HSE06 predicts that rhombohedral Ca2BN2(N3) (space group R-3m) has a ΔHf of -0.7 eV/atom.

r2SCAN gives hexagonal RbCl3 (space group P6222) a ΔHf of -1.1 eV/atom.

r2SCAN predicts that orthorhombic PaIrGe (space group Pnma) has a ΔHf of -0.9 eV/atom.

r2SCAN predicts that orthorhombic ScPtZn2 (space group Pmmn) has a ΔHf of -0.8 eV/atom.

r2SCAN+rVV10 predicts that cubic CdSc2Te4 (space group Fd-3m) has a ΔHf of -1.2 eV/atom.

PBE gives LuMo2Si2 (space group I4/mmm) a ΔHf of -0.4 eV/atom.

r2SCAN+rVV10 gives orthorhombic Pb3(PF6)F5 (space group Amm2) a ΔHf of -2.7 eV/atom.

r2SCAN gives tetragonal Cs2NbSBr5 (space group I4mm) a ΔHf of -1.6 eV/atom.

r2SCAN gives Li3GaSn2 (space group I41/amd) a ΔHf of -0.3 eV/atom.

r2SCAN+rVV10 predicts that tetragonal Ag2CdSnTe4 (space group I-42m) has a ΔHf of -0.2 eV/atom.

r2SCAN gives tetragonal MoMnCo4Ga2 (space group P4/mmm) a ΔHf of -0.2 eV/atom.

r2SCAN predicts that Zr5MnGe3 (space group P-62m) has a ΔHf of -0.6 eV/atom.

r2SCAN predicts that monoclinic AgCu(SeO3)2 (space group P21/c) has a ΔHf of -0.7 eV/atom.

r2SCAN+rVV10 gives monoclinic KTlZnCl4 (space group P21/m) a ΔHf of -1.6 eV/atom.

r2SCAN gives GdMg7 (space group Fm-3m) a ΔHf of 0.0 eV/atom.

PBE gives rhombohedral CsSbF6 (caesium hexafluoroantimonate) (space group R-3m) a ΔHf of -2.6 eV/atom.

r2SCAN+rVV10 gives rhombohedral BiCd2I7 (space group R-3) a ΔHf of -0.5 eV/atom.

PBE predicts that hexagonal UPtIn (space group P63/mmc) has a ΔHf of -0.5 eV/atom.

r2SCAN+rVV10 gives orthorhombic Ba2Cd3Al (space group Pmc21) a ΔHf of -0.3 eV/atom.

r2SCAN gives Sc2Rh9Zn9 (space group C2/m) a ΔHf of -0.6 eV/atom.

r2SCAN+rVV10 predicts that trigonal Li2C6Te (space group P-3m1) has a ΔHf of -0.3 eV/atom.

r2SCAN gives Os2TaGa (space group Fm-3m) a ΔHf of -0.4 eV/atom.

r2SCAN gives cubic perovskite KPaO3 a ΔHf of -3.4 eV/atom.

r2SCAN gives monoclinic MgCr2HfN4 (space group P2/m) a ΔHf of -1.3 eV/atom.

r2SCAN predicts that orthorhombic Nb5CuP3 (space group Amm2) has a ΔHf of -0.7 eV/atom.

r2SCAN gives Ta2V3B4 (space group Immm) a ΔHf of -0.8 eV/atom.

r2SCAN predicts that trigonal Li2AlO2F (space group P-3m1) has a ΔHf of -3.0 eV/atom.

r2SCAN predicts that rhombohedral Mn4Fe3ZnC2 (space group R-3m) has a ΔHf of 0.0 eV/atom.

PBE predicts that triclinic Na4SnO4 (sodium orthostannate) (space group P-1) has a ΔHf of -1.5 eV/atom.

r2SCANh predicts that rhombohedral YGaO2 (space group R3m) has a ΔHf of -2.4 eV/atom.

r2SCAN gives Li3SbS3 (space group Pna21) a ΔHf of -1.1 eV/atom.

r2SCAN+rVV10 predicts that AlRhTe (space group P-3m1) (no spin) has a ΔHf of -0.3 eV/atom.